DFT results

compound & system & method & remark & result \\
\hline
IrO$_2$ + O⁻ channel of DEA to gaseous IrO$_3$ & - & PBE0-D3(BJ)//ωB97X-D3(BJ) & not checked against measurements & thermochemical threshold at 0 K 3.02 eV \\
a free-standing (100) film of 8 cation layers cut from anatase (I41/amd) TiO2 & at +2% biaxial strain, bare & r2SCAN+rVV10 & not checked against measurements & mean nearest-neighbor cation–anion distance in cation layer 1 from the surface (two-face average) 1.889 Å; mean nearest-neighbor cation–anion distance in cation layer 2 from the surface (two-face average) 1.962 Å; mean nearest-neighbor cation–anion distance in cation layer 3 from the surface (two-face average) 1.944 Å; mean nearest-neighbor cation–anion distance in cation layer 4 from the surface (two-face average) 1.957 Å \\
a 3-atom Ti cluster on Cu(111) & lowest form found, unreacted with the surface & DFT (PBEsol) & the same calculation in r2SCAN+rVV10 missed its lab check & per-atom dissociation energy of the supported cluster into isolated adatoms 0.80 eV; dissociation energy for loss of one atom as an isolated adatom 1.43 eV; energy per atom relative to the bulk metal 1.18 eV; E$_b$ = (E$_{slab}$ + n E$_{atom}$ − E$_{cluster}$/slab)/n 4.64 eV \\
hydroxylated monoclinic HfO$_2$ ($\bar{1}$11) facet with 2.3 terminal OH and 2.3 μ-OH groups per nm² & surface O atom (bonded to Hf, and to Ta of the adsorbate; 0.2 Å above the adsorbate-free surface's top heavy atom) beside the adsorbed product of the step O-H* + TaCl5 → O-TaCl4* + HCl, 0.76 nm⁻² coverage & r2SCAN+rVV10 & the product may have lower forms & internuclear distance of the oxygen-hafnium bond 2.11 Å; O–Ta(ads) bond length 1.81 Å \\
wurtzite-structure GaN containing 25 at.% magnesium and 25 at.% hafnium relative to total cations & fully relaxed, single Ga$_{24}$Mg$_{12}$Hf$_{12}$N$_{48}$ SQS & r2SCAN+rVV10 & - & average QTAIM atomic charge of Ga 1.64 e; average QTAIM atomic charge of Mg 1.70 e; average QTAIM atomic charge of Hf 2.32 e; average QTAIM atomic charge of N -1.82 e \\
adsorbate-free Ir (111) facet & O atom (in CO; bonded to C; one of 2 alike) of the adsorbed product of the step W(CO)5* → W(CO)4* + CO* (earlier: W(CO)6 dissociates at its bond to CO), 0.98 nm⁻² coverage & r2SCAN on r2SCAN+rVV10 geometries & the product may have lower forms & O Bader charge (ground state) -1.11 e; Bader charge of O with the core hole (hole charge included) -0.69 e; increase in the adsorbate's Bader electron population with the core hole (an overestimate of the charge transfer) 0.97 \\
SiHCl$_3$ on Si-terminated C54-TiSi$_2$(111) & - & rev-vdW-DF2 & this method missed its lab check on binding energies; an adsorbed state has a lower form, perhaps behind a barrier; a pose with a barely broken bond is lower; some starts fell apart, so it may be short-lived & G$_{ads}$ (harmonic), 10 Pa, 200 °C 0.82 eV; G$_{ads}$ (harmonic), 10 Pa, 300 °C 1.05 eV; G$_{ads}$ (harmonic), 10 Pa, 400 °C 1.28 eV \\
gas-phase reaction OsO4 → OsO3 + O & - & a collision-limit estimate on CCSD(T)//PBE0-D3(BJ) & not checked against measurements & log10 k$_∞$ (s⁻¹), upper bound, 200 °C -28.5; log10 k$_∞$ (s⁻¹), upper bound, 300 °C -20.3; log10 k$_∞$ (s⁻¹), upper bound, 400 °C -14.6 \\